monoclinic HfO2, manganese on the hafnium site (Mn_Hf), total magnetic moment 3 μB for q = 0 and 4 μB for q = -1
functional: DFT-HSE06
remark: the host also self-traps holes; such values missed their lab check
emission linewidth at 0 K for hole capture by the -1 charge state: 0.53 eV

diamond cubic Si in Fd-3m, substitutional copper impurity (Cu_Si), total magnetic moment 1 μB for q = 0 and 0 μB for q = -1
functional: HISS
remark: the spin is unsure; a lower electronic state was found; such values missed their lab check
emission linewidth at 0 K for hole capture by the -1 charge state: 0.10 eV